DFT results

Pt₂Ni₃CuAl₆ (Cm, #8), Au_Pt (next to 8 Al, 1 Cu, 4 Ni and 1 Pt), 1 in 6 by PBEsol -> substitution energy E_sub 1.48 eV
Sb₃AsS₆ (Pmc2₁, #26), freestanding sheet, 1 layer by HISS (remark: doubtful) -> electron affinity 4.47 eV
SrLaAg₂Ge₂ (P3̄m1, #164), V_Sr (q = 0), 24-atom cell, from the pure elements by BLYP (remark: doubtful: it includes the strain energy of another functional's geometry) -> formation energy 3.19 eV
Ag₅In₂Sn₂ (P1̄, #2) by SevenNet-l3i5 (machine-learned potential) (remark: doubtful: it relaxed to a cell whose proportions differ from the given one's by over 8%) -> ΔEf 0.01 eV/atom
orthorhombic magnesium germanium nitride (Pna2₁, #33), Mn_Ge, 1 in 8 by HSE06 (remark: doubtful: it includes the strain energy of another functional's geometry) -> substitution energy E_sub 1.96 eV
AgInGa₅ (P4/mmm, #123) by r2SCAN -> lattice constant a 4.076 Å, c 8.284 Å
GaSnBi, (110)-oriented slab, about 12 Å thick by PBEsol -> lattice constant a 4.864 Å, unit cell dimension b 12.71 Å, mean distance to the closest neighbouring atom 3.011 Å, thickness t measured between outermost atomic centres 9.640 Å
BaCa₆(101̄0) surface (R3̄, #148), 14.2 Å film by r2SCAN -> WF 2.70 eV